Simulation summary

[r2SCAN] TaVP (space group Pnma): computed energy band gap = 0.00 eV